Computed values

| formula | symmetry | case | method | remark | result | lab value |
|---|---|---|---|---|---|---|
| tetragonal RbNaPrNbO<sub>5</sub> | P4/nmm, No. 129 | - | r²SCAN | 4f moments left out | net spin moment 0.00 μ_B/atom | - |
| hexagonal Pd<sub>2</sub>Ge | - | (11-21) surface | RPBE | - | surface energy 0.92 J m⁻² | - |
| monoclinic SbB<sub>3</sub>O<sub>6</sub> | C2, No. 5 | (1 1 -1) surface | r²SCAN | - | surface energy 0.70 J m⁻² | - |
| rhombohedral RbLuO<sub>2</sub> | R-3m, No. 166 | - | r2SCAN+U ΔSCF, scaled to measurement | - | estimated E<sub>abs</sub> (Ce³⁺, lowest 4f→5d) 2.12 eV | - |
| chalcopyrite CdGeP<sub>2</sub> | I-42d, No. 122 | pair: Cd Ge | PET-MAD scaled to r2SCAN, in a cluster expansion on structures that the potential relaxed and DFT didn't | - | DFT-scaled disordering temperature from a machine-learning potential's cluster expansion 2840 K; complete disordering temperature (MLIP-based cluster expansion, scaled to DFT) 2890 K; antisite fraction at 1000 K (MLIP cluster expansion scaled to DFT) 0.0 %; ordering energy from an MLIP-based cluster expansion, scaled to DFT 118 meV atom⁻¹ | - |
| monoclinic Ba<sub>5</sub>Zn<sub>2</sub>(BO<sub>3</sub>)<sub>4</sub>F<sub>2</sub> | C2/c, No. 15 | - | HSE | - | volume per atom 14.7 Å³ per atom | - |
| orthorhombic LiGaO<sub>2</sub> | Pna2<sub>1</sub>, No. 33 | - | an optimally tuned hybrid with spin-orbit coupling | - | calculated E<sub>g</sub> 6.42 eV | band gap 5.2 eV |
| monoclinic Bi<sub>2</sub>(SeO<sub>3</sub>)<sub>2</sub>(SeO<sub>4</sub>) | C2/c, No. 15 | (3 1 0) surface | r²SCAN | - | E<sub>vac</sub> − E<sub>VBM</sub> 6.76 eV | - |
| γ-Fe<sub>2</sub>WO<sub>6</sub> | - | element: Fe | PBEsol+U+V | - | average linear-response Hubbard U 6.46 eV; average intersite interaction V with the ligands from linear-response theory 1.24 eV; d-orbital contribution to the valence band maximum from PBEsol+U+V 10 % | - |
| SmPd3S4 | Pm-3n, cubic | (221)-oriented surface | r²SCAN | - | surface energy 0.87 J m⁻² | - |
| monoclinic Sc<sub>2</sub>Tc<sub>3</sub>Si<sub>4</sub> | P2<sub>1</sub>/c, No. 14 | beryllium at an interstitial site | r²SCAN | - | binding energy of a single interstitial Be atom -1.05 eV; volume change on inserting one Be atom 10.2 Å3; net cell magnetic moment change ΔM for one added Be atom 0.00 μB | - |
| orthorhombic Bi<sub>3</sub>GaS<sub>6</sub> | Cmc2<sub>1</sub>, No. 36 | - | r²SCAN | - | shear modulus G 16 GPa; Young's modulus E 44 GPa | - |
| orthorhombic CaPb<sub>3</sub>Te<sub>4</sub> | Cmmm, No. 65 | - | HSE06 with spin-orbit coupling | - | minimum direct gap minus fundamental gap from HSE06 with spin-orbit coupling 0.02 eV; HSE06 band gap reduction due to spin-orbit coupling 1.03 eV | - |
| LuAsO4 | I41/a | - | HSE | - | calculated minimum vertical gap between the valence and conduction bands 5.87 eV | - |
| monoclinic Be<sub>15</sub>CrO<sub>16</sub> | Cm, No. 8 | - | r²SCAN | the magnetic order is undecided | net spin moment 0.12 μ_B/atom | - |
| trigonal SrHf<sub>2</sub>N<sub>3</sub> | P-3m1, No. 164 | neutral nitrogen vacancy | r²SCAN | - | change in total supercell magnetisation on introducing a vacancy 0.00 μB | - |
| tetragonal Tm<sub>2</sub>Cu<sub>2</sub>Pb | P4/mbm, No. 127 | - | r²SCAN | 4f moments left out | net spin moment 0.00 μ_B/atom | - |
| rhombohedral MgCdO<sub>2</sub> | R-3m, No. 166 | - | r²SCAN | - | net spin moment 0.00 μ_B/atom | - |
| monoclinic Zr<sub>15</sub>InSi<sub>16</sub> | Cm, No. 8 | - | r²SCAN | - | shear modulus G 81 GPa; Young's modulus E 204 GPa | - |
| rhombohedral Gd<sub>6</sub>WO<sub>12</sub> | R-3, No. 148 | - | a search for hops corrected in HSE06 (with a learned potential, which alone relaxed some or all structures) | here with no correction for the supercell's size | HSE06 migration energy for vacancy-mediated O diffusion along the most favorable pathway 0.98 eV | - |
| CrB-type ZrPt | - | temperature: 1200 | PET-MAD, by classical dynamics at 300 K | - | linear thermal expansion coefficient at 300 K from molecular dynamics with a universal interatomic potential 8.9 10⁻⁶/K | - |
| ilmenite LiNbO<sub>3</sub> | - | - | r²SCAN | - | mass per unit volume 4.41 g/cm3; formation energy with respect to competing phases 31 meV atom⁻¹; crystal binding energy relative to isolated atoms 6.07 eV/atom | LiNbO3 (R3c): density 4.64 g/cm³ (298 K) |
| AgTh4Se3 | I4/mmm | - | r2SCAN+rVV10 | - | bulk modulus K 100 GPa | - |
| NiAl15Sn8O32 | P1 | - | r²SCAN | the magnetic order is undecided | maximum local moment m<sub>max</sub> 1.86 μB; magnetization 0.04 T; min(E<sub>non</sub>-FM) − E<sub>FM</sub> 0.0 meV per magnetic atom | - |